Simulation summary

transition-state theory on HSE06-D3(BJ)//r2SCAN+rVV10 with a ωB97M-V cluster correction gives the etch step (*O)2SiF2 + CF4(g) → (*O)SiF3 + *OCF3 (CF4 breaking the Si-O back bond; once the site has reacted with 1 HF) on α-cristobalite SiO2(101) surface with a coverage of 4.9 F/nm² (simulation box with 1.63 nm² in-plane area) (remark: r2SCAN+rVV10 missed its lab check on barriers) a log10 of the rate of crossing the barrier in s⁻¹ (from the gas at 1 Torr, per free site, 25 °C) of -56.0, a log10 of the rate of crossing the barrier in s⁻¹ (from the gas at 1 Torr, per free site, 250 °C) of -31.3, a log10 of the rate of crossing the barrier in s⁻¹ (from the gas at 1 Torr, per free site, 600 °C) of -17.9, a log10 of the rate constant of crossing the barrier in s⁻¹ (from the adsorbed state, 25 °C) of -48.0 and a log10 of the rate constant of crossing the barrier in s⁻¹ (from the adsorbed state, 250 °C) of -22.5.
transition-state theory on r2SCAN+rVV10 predicts that the reaction AsH3(g) + Cl* → AsH2* + HCl(g) (exchange with a surface group; the two bonds swap partners) at a surface Si atom on Cl-covered Si(111) (1.15 nm² cell) (remark: not checked against measurements) has a log10 of the rate of crossing the barrier in s⁻¹ (from the gas at 1 Torr, per free site, 400 °C) of -15.8, a log10 of the rate of crossing the barrier in s⁻¹ (from the gas at 1 Torr, per free site, 600 °C) of -11.6, a log10 of the rate of crossing the barrier in s⁻¹ (from the gas at 1 Torr, per free site, 800 °C) of -9.0 and a log10 of the rate of crossing the barrier in s⁻¹ (from the gas at 1 Torr, per free site, 1000 °C) of -7.2.
transition-state theory on HSE06-D3(BJ)//r2SCAN+rVV10 gives the reaction SiHCl3(g) → SiHCl2* + Cl* (dissociative adsorption; SiHCl2 goes to the C atom and Cl to the Si atom) at the two atoms of one dimer (bare Si and bare C) on otherwise H-covered Si(001)-2×1 (2.36 nm² cell) (remark: r2SCAN+rVV10 missed its lab check on barriers) a log10 of the rate of crossing the barrier in s⁻¹ (from the gas at 1 Torr, per free site, 400 °C) of 3.8, a log10 of the rate of crossing the barrier in s⁻¹ (from the gas at 1 Torr, per free site, 600 °C) of 3.3, a log10 of the rate of crossing the barrier in s⁻¹ (from the gas at 1 Torr, per free site, 800 °C) of 3.1, a log10 of the rate of crossing the barrier in s⁻¹ (from the gas at 1 Torr, per free site, 1000 °C) of 2.9, a log10 of the rate constant of crossing the barrier in s⁻¹ (from the adsorbed state, 400 °C) of 11.0 and a log10 of the rate constant of crossing the barrier in s⁻¹ (from the adsorbed state, 600 °C) of 11.2.
transition-state theory on HSE06-D3(BJ)//r2SCAN+rVV10 with a ωB97M-V cluster correction predicts that the etch step (*Ge)(*Si)SiCl2 + HCl(g) → (*Ge)SiCl3 + *SiH (HCl breaking the Si-Si back bond; once the site has reacted with 1 Cl2) on Si0.5Ge0.5(100)-(2×1) surface, each dimer atom capped by one Cl (periodic surface cell, 1.22 nm² in area) (remark: r2SCAN+rVV10 missed its lab check on barriers; includes the strain of a crowded layer; one random arrangement of the alloy) has a log10 of the rate of crossing the barrier in s⁻¹ (from the gas at 1 Torr, per free site, 25 °C) of -26.0, a log10 of the rate of crossing the barrier in s⁻¹ (from the gas at 1 Torr, per free site, 250 °C) of -13.8, a log10 of the rate of crossing the barrier in s⁻¹ (from the gas at 1 Torr, per free site, 600 °C) of -7.2, a log10 of the rate constant of crossing the barrier in s⁻¹ (from the adsorbed state, 25 °C) of -19.4 and a log10 of the rate constant of crossing the barrier in s⁻¹ (from the adsorbed state, 250 °C) of -6.4.
transition-state theory on HSE06-D3(BJ)//r2SCAN+rVV10 predicts that the etch step (*Ge)2GeF2 + H2O(g) → (*Ge)GeF2(OH) + *GeH (H2O breaking the Ge-Ge back bond; once the site has reacted with 1 HF) on Ge(100)(2×1) with two H atoms per dimer (one on each Ge) (simulation box with 1.28 nm² in-plane area) (remark: r2SCAN+rVV10 missed its lab check on barriers) has a log10 of the rate of crossing the barrier in s⁻¹ (from the gas at 1 Torr, per free site, 25 °C) of -19.3, a log10 of the rate of crossing the barrier in s⁻¹ (from the gas at 1 Torr, per free site, 250 °C) of -9.9, a log10 of the rate of crossing the barrier in s⁻¹ (from the gas at 1 Torr, per free site, 600 °C) of -4.7, a log10 of the rate constant of crossing the barrier in s⁻¹ (from the adsorbed state, 25 °C) of -14.8, a log10 of the rate constant of crossing the barrier in s⁻¹ (from the adsorbed state, 250 °C) of -3.5 and a log10 of the rate constant of crossing the barrier in s⁻¹ (from the adsorbed state, 600 °C) of 2.4.
transition-state theory on rev-vdW-DF2//r2SCAN+rVV10 gives the reaction N-Hf(C5H5)(NMe2)2* + N2H4 → N-Hf(C5H5)(NMe2)(NHNH2)* + HNMe2 (co-reactant's ligand exchange; following N-H* + HfCp(NMe2)3 → N-Hf(C5H5)(NMe2)2* + HNMe2; the grafted Hf is bonded to one NH of the surface) on β-Si3N4(0001) terminated with 6.0 NH2 and 6.0 NH groups per nm² (slab model with a 1.50 nm² lateral cell) (remark: r2SCAN+rVV10 missed its lab check on barriers) a log10 of the rate of crossing the barrier in s⁻¹ (from the gas at 1 Torr, per free site, 100 °C) of -3.7, a log10 of the rate of crossing the barrier in s⁻¹ (from the gas at 1 Torr, per free site, 200 °C) of -2.5, a log10 of the rate of crossing the barrier in s⁻¹ (from the gas at 1 Torr, per free site, 300 °C) of -1.7, a log10 of the rate of crossing the barrier in s⁻¹ (from the gas at 1 Torr, per free site, 400 °C) of -1.1, a log10 of the rate constant of crossing the barrier in s⁻¹ (from the adsorbed state, 100 °C) of 1.7 and a log10 of the rate constant of crossing the barrier in s⁻¹ (from the adsorbed state, 200 °C) of 3.9.
transition-state theory on r2SCAN+rVV10 gives the ligand transfer F* + SiCl4 → Cl* + SiFCl3, which hands Cl to a top Hf atom (originally bonded to 5 F and 3 O; already with 2 Cl in place of as many F; already 2.8 Å from its original site) on fluorinated m-HfO2(-111) with 18.3 F/nm² (periodic surface cell, 1.31 nm² in area) (remark: this method missed its lab check on barriers; a higher saddle may lie on the way; the barrier may be largely the molecule's release from another site; the starting surface has a lower form; the surface is metastable, as it has a lower form) a log10 of the rate of crossing the barrier in s⁻¹ (from the gas at 1 Torr, per free site, 150 °C) of -5.9, a log10 of the rate of crossing the barrier in s⁻¹ (from the gas at 1 Torr, per free site, 250 °C) of -4.7, a log10 of the rate of crossing the barrier in s⁻¹ (from the gas at 1 Torr, per free site, 350 °C) of -3.8, a log10 of the rate constant of crossing the barrier in s⁻¹ (from the adsorbed state, 150 °C) of -1.3, a log10 of the rate constant of crossing the barrier in s⁻¹ (from the adsorbed state, 250 °C) of 1.2 and a log10 of the rate constant of crossing the barrier in s⁻¹ (from the adsorbed state, 350 °C) of 2.9.